KPdCl3 (C2/m, #12) | r2SCAN+rVV10 | electron density of states mass: 4.7 m_e | effective density of conduction states at 300 K: 2.5e+20 per cm³ | distance to the next conduction band: 0.22 eV | hole mass: 8.7 m_e | hole density of states mass: 10 m_e | effective density of valence states at 300 K: 8.4e+20 per cm³